Computed values

cubic TcFeAl2 in Fm-3m, (311) facet by r²SCAN -> electron work function 4.18 eV